Within SOGGA, the (11-20) surface of RuPt2Au (space group R-3m) (6.9 Å film) is found to have an electron work function of 5.00 eV.

As incorporated on the In sublattice in α′-InAg₃ (substitution level 1/8) was studied in DFT-PBEsol, where its substitution energy equals 0.57 eV.

Within PET-OMat-S+D3(BJ) (machine-learned potential), ZnHgBeTe₃ (0 1 0) (space group Imm2) (thickness t = 6.4 Å) is found to have a surface energy of 0.44 J/m^2.

A slab model of the (100) surface of Mo₄W₄Nb₃ (about 14 Å thick, orientation given in the ordered crystal's axes, with cobalt in place of the outermost tungsten) was studied in HISS, where its computed energy band gap equals 0.00 eV.

Within DFT-PBEsol, Sr3As2P (space group P-62m) is found to have a V/N of 29.1 Å³ per atom.

A sheet of Hf5SSe9 (space group Cm) (2 layers) was studied in rev-vdW-DF2, where its electron affinity equals 5.23 eV.

Within DFT (LDA), ordered Sc₀.₂₅Ga₀.₇₅N (space group P4̄3m) is found to have a V/N of 11.8 Å³ per atom.

The (10-10) surface of Zr2V3Ir (space group P63/mmc) (4.4 Å film) was studied in hybrid DFT (HSE06) (remark: doubtful: it includes the strain energy of another functional's geometry), where its surface energy equals 2.34 J/m^2.

Within SCAN+rVV10, Si incorporated on the N sublattice (site 1 of 5) in Al₂Ga₂BN₅ (space group Imm2) (10% Si-doped) (remark: doubtful) is found to have a M_tot per cell of 1.033 μ_B and a maximum site-projected spin moment of 0.352 μ_B.

Within HSE12s, AlAu₆Pd₂ (1 1 0) (space group C2/m) (thickness t = 5.8 Å) (remark: doubtful: it includes the strain energy of another functional's geometry) is found to have a surface energy of 1.05 J/m^2.

Within DFT-PBEsol, the neutral Nb vacancy in NbTa₂VC₄ (space group I4̄m2) (periodic cell with 32 atoms) is found to have a density of states within about 0.4 eV of the Fermi energy of 0.364 states/eV per atom.

ThSrNa₂Te₄ (space group P2/m) was studied in hybrid DFT (HSE06), where its computed maximum gap around the Fermi energy equals 1.928 eV and its computed energy separation between the highest filled and lowest empty states equals 1.928 eV.